Formula; Space group; Functional; Result
Fe2IrPt8; C2/m; r²SCAN; "average QTAIM atomic volume of Fe 9.5 Å³; average QTAIM atomic volume of Ir 15.2 Å³; average QTAIM atomic volume of Pt 16.0 Å³"
Y2RhPd3Ga4 intermetallic; P-4m2; r²SCAN; E_form -0.9 eV per atom
cerium tungsten oxide (Ce6WO12); R-3; r2SCAN+U; E_form -3.6 eV per atom
Ti8Mo2Mn intermetallic; C2/m; r²SCAN; "Ti 3d partial density of states at the Fermi level per eV per Ti atom 1.01; Mo 4d partial density of states at the Fermi level per eV per Mo atom 0.50; Mn 3d partial density of states at the Fermi level per eV per Mn atom 0.60"
CuZn5 intermetallic; Amm2; r²SCAN; "bare Drude plasma energy 8.26 eV; minimum unscreened plasma energy over polarizations 8.16 eV; lowest plasmon energy 12.42 eV; plasmonic figure of merit −ε′/ε″ at 633 nm 0.07; solar absorptance of an opaque sample 27 %; fraction of daylight transmitted by a 10-nm-thick film 9 %"
Sr2Au3In4Sn intermetallic; P-4m2; r²SCAN; "reflectivity at 450 nm 53 %; reflectivity at 550 nm 56 %; reflectivity at 633 nm 62 %; reflectivity at 650 nm 63 %"
Zr3NbAl8 intermetallic; R3m; r²SCAN; E_form -0.5 eV per atom
Sc2PdGa intermetallic; Pmma; r²SCAN; "lightness in the CIE L*a*b* color space 76; a* coordinate in CIELAB color space -2; CIE 1976 b* coordinate 7; CIE 1976 a,b chroma 7"
C18H14N4O6Zn; P-1; r2SCAN+rVV10; m* of holes at 2° from the c-axis 5.3 m0
C26H40O2; P-1; r2SCAN+rVV10; "V_zz at the O nucleus 16.8 ×10²¹ V/m²; O quadrupolar asymmetry parameter η_Q 0.65; abs(C_Q) for O 10.4 MHz; highest ν_NQR(O) 2.92 MHz"
MgRh2Bi intermetallic; P4/mmm; r²SCAN; cell volume per atom 17 Å³ per atom
Pm2GaSbO7; Imma; r²SCAN; "electron DOS effective mass 0.37 m0; effective density of states for electrons at room temperature 5.5e+18 per cm³; splitting between the lowest and second-lowest conduction bands 1.44 eV; m_h* 3.2 m0; valence band DOS mass 4.8 m0; hole effective density of states (Nv) at room temperature 2.6e+20 per cm³"
Ba2PdTaO6; Fm-3m; r²SCAN; E_form -2.6 eV per atom
Fe5Ni2Pt intermetallic; I4/mmm; r²SCAN; "shear elastic modulus 37.3 GPa; tensile modulus 105 GPa; negative ratio of transverse to axial strain 0.41; mass density 10.1 g/cm³; hydrostatic bulk modulus 191 GPa; universal elastic anisotropy (A_U) 19"
Ba2In2Ga; C2/m; r²SCAN; "In–Ga nearest-neighbor distance 2.70 angstrom; Ba–Ga nearest-neighbor distance 3.53 angstrom; Ba–In nearest-neighbor distance 3.56 angstrom"
CsSF5; P21/m; r²SCAN; valence-band separation E_v1 − E_v2 0.00 eV